- InGaZnO4 (amorphous, bare surface), surface Zn atom (bonded to 3 O, and to Br of the adsorbate; 1.5 Å below the adsorbate-free surface's top heavy atom; one of 2 alike) beside reacted HBr (split into Br (on Zn) and H (on O)), areal coverage of 0.86 per square nanometer: r2SCAN ΔSCF on r2SCAN+rVV10 geometries (remark: its lab check passed, but had no case like this; one small patch, and a learned potential made the glass; other products may be lower) Zn 2p3/2 chemical shift referenced to the substrate's own Zn 2p3/2 line 0.32 eV, Zn 2p3/2 CLS in the initial-state approximation, relative to the substrate peak 0.23 eV, Zn 2p3/2 final-state shift vs. the substrate line 0.09 eV
- fluorinated wurtzite ZnO(10-10), with 11.9 F per nm², surface Zn atom (bonded to 3 F and O, and to Cl of the adsorbate; 1.4 Å below the adsorbate-free surface's top heavy atom; Zn-F 1.93 to 2.13 Å, Zn-O 2.05 Å, Zn-adsorbate Cl 2.30 Å) beside reacted HfCl4 (split into Cl3Hf (on F, O and Zn) and Cl (on Zn)), areal coverage of 0.75 per square nanometer: PBEsol ΔSCF on r2SCAN+rVV10 geometries (remark: its lab check passed, but had no case like this; the surface is metastable, as it has a lower form; other products may be lower) Zn 2p3/2 chemical shift referenced to the substrate's own Zn 2p3/2 line 0.96 eV